Calculated properties

According to r²SCAN-D4//ωB97X-D3(BJ), the gas-phase dissociation PtCl2(PMe3) → PtCl(PMe3) + Cl (remark: not checked against measurements; includes a large, rough spin-orbit shift) has a bond dissociation energy at 0 K of 3.69 eV. At the HSE06-D3(BJ)//r²SCAN+rVV10 level, the etch step PF3(g) → F (on 1 Al) + PF2 (on 1 O) (PF3 breaking its P-F bond) on bare amorphous Al2O3 (1.11 nm² cell) (remark: not checked against measurements; one patch of a glass that a learned potential made) shows an activation barrier (from the adsorbed state) of 0.09 eV, a transition-state energy (relative to the separated reactants) of -0.62 eV and a reverse barrier of 1.58 eV. According to HSE06 on r²SCAN+rVV10 geometries, layered hexagonal ZnO doped with 8.33 cat% Be, held flat (pinned to the wurtzite polymorph's (0001) surface mesh, biaxial in-plane strain of +1%, cation disorder from a single Zn₄₄Be₄O₄₈ SQS) (remark: not checked against measurements) has an energy relative to the wurtzite film of 224.9 meV per formula unit. According to DD-r²SCAN, Mg on Al's site next to interstitial H in rhombohedral LaAlO3 (R-3c) (in its lowest form at each charge) (remark: not checked against measurements) has a transition level above valence band (+1/0) of 0.59 eV. According to G0W0@ωB97X-D3(BJ)//ωB97X-D3(BJ), gaseous As(vinyl) (name: vinylarsenic) (remark: not checked against measurements) has a binding energy of occupied level 1 (counted from the highest, with levels of like energy grouped) of 8.4 eV, a binding energy of occupied level 2 (counted from the highest, with levels of like energy grouped) of 8.9 eV, a binding energy of occupied level 3 (counted from the highest, with levels of like energy grouped) of 10.7 eV, a binding energy of occupied level 4 (counted from the highest, with levels of like energy grouped) of 10.7 eV, a binding energy of occupied level 5 (counted from the highest, with levels of like energy grouped) of 11.3 eV and a binding energy of occupied level 6 (counted from the highest, with levels of like energy grouped) of 11.3 eV. At the ωB97M-V//r²SCAN+rVV10 level, the reaction Zr(NMe2)* + F* + HNMe2(g) → Zr(NMe2)2* + HF(g) at a top Zr atom (originally bonded to 6 F) on β-ZrF4(-111) (1.80 nm² cell) (remark: not checked against measurements; a state may be metastable) shows a reaction energy of the ligand's uptake of 1.23 eV. According to HSE06, Al on Ga's site with added H near the interface of amorphous SiO2 on β-Ga2O3(-201) (depth 2.5 Å in β-Ga₂O₃ (from interface 1)) (remark: one site in one model; a metastable level; its depth differs with its charge; this method missed its lab check) has a transition level above valence band of β-Ga2O3 (+2/+1) of 0.38 eV. At the RPBE//rev-vdW-DF2 level, CH₃OH* dissociation to CH₃O* + H* on CH₂CHCH₂/Mo(321) with 2.7 CH₂CHCH₂ species/nm² (surface cell area 1.11 nm²) (remark: not checked against measurements; the layer rearranges into a higher form than its reference, and a lower one may exist) shows a reaction energy (each species adsorbed separately) of -1.49 eV. According to LAK on r²SCAN geometries, an O atom (bonded to 3 In at 2.05 to 2.08 Å) in a-InGaZnO (In:Ga:Zn = 2:1:3) (undefected host, quenched structure no. 5) (remark: such values missed their lab check; a learned potential made the glass) has a quadrupole coupling C_Q of ¹⁷O of 5.35 MHz. At the ωB97X-D3(BJ) level, the activated complex through which ZrF₄ and SiH₂Cl₂ exchange ligands in the gas phase to form ZrHF₃ and SiHCl₂F (singlet pathway, elementary step 1 of 2) shows a Zr-F distance (bond that the reaction breaks) of 2.21 Å, a Zr-F Mayer bond order (bond that the reaction breaks) of 0.31, a Si-H distance (bond that the reaction breaks) of 1.60 Å, a Si-H Mayer bond order (bond that the reaction breaks) of 0.64, a Zr-H distance (bond that the reaction forms) of 2.09 Å and a Zr-H Mayer bond order (bond that the reaction forms) of 0.30. At the HSE06 on r²SCAN geometries level, Br-doped CdTe (F-43m, 4.5×10²⁰ cm⁻³, 3.12% of Te sites substituted) (neutral dopants in a periodic supercell, lattice constants fixed at the undoped r2SCAN+rVV10 values, without SOC) (remark: this method missed its lab check; the Fermi level is uncertain; the sampled k-points may miss some valleys) shows a Fermi level above the valence band edge of 2.470 eV and a rise of the absorption edge of 1.033 eV. At the PBE0-D3(BJ)//ωB97X-D3(BJ) level, the gas-phase dissociative ionization e⁻ + TiCl4(py) → TiCl4 + pyridine⁺ + 2 e⁻ (py: pyridine) (remark: not checked against measurements) shows a thermochemical threshold energy at 0 K of 9.61 eV. At the G0W0@ωB97X-D3(BJ)//ωB97X-D3(BJ) level, gaseous Pt(OH)(dmap) (name: (1-dimethylamino-2-propoxo)(hydroxo)platinum) (remark: not checked against measurements) shows a binding energy of occupied level 1 (counted from the highest, with levels of like energy grouped) of 7.8 eV, a binding energy of occupied level 2 (counted from the highest, with levels of like energy grouped) of 8.2 eV, a binding energy of occupied level 3 (counted from the highest, with levels of like energy grouped) of 8.7 eV, a binding energy of occupied level 4 (counted from the highest, with levels of like energy grouped) of 10.1 eV, a binding energy of occupied level 5 (counted from the highest, with levels of like energy grouped) of 10.5 eV and a binding energy of occupied level 6 (counted from the highest, with levels of like energy grouped) of 10.9 eV. According to r²SCAN+rVV10, the SnSSe/PtSe₂ heterobilayer (SnSSe on top, ordered Se-Sn-S from the bottom) at the midpoint between the AbC AbC and AbC BcA stackings (sites labeled bottom to top, uppercase for anions and lowercase for cations, strained to the same lattice parameter) (remark: not checked against measurements) has an energy relative to AbC AbC stacking of 14.75 meV per unit cell, an interlayer spacing between the facing atomic planes of 3.210 Å and an electrostatic potential step (vacuum above minus below) of -211.8 mV. According to r²SCAN+rVV10, Sb_5 on clean β-Si₃N₄(0001) (putative global minimum, unreacted with the surface) (remark: this method missed its lab check; the surface is metastable, as it has a lower form) has a binding energy per atom against isolated adatoms (positive if bound) of 0.61 eV, an energy to detach one atom as an isolated adatom of -0.56 eV and a binding energy per atom against free atoms (positive if bound) of 3.68 eV. At the TASK on r²SCAN geometries level, GaSb (F-43m) with Se on 6.25% of the Sb sites (1.1×10²¹ cm⁻³) (periodic array of neutral dopants, at the undoped r2SCAN+rVV10 lattice, no spin-orbit coupling) (remark: not checked against measurements; the sampled k-points may miss some valleys) shows a Fermi level above the conduction band edge (undoped host with as many electrons in jellium) of 0.682 eV.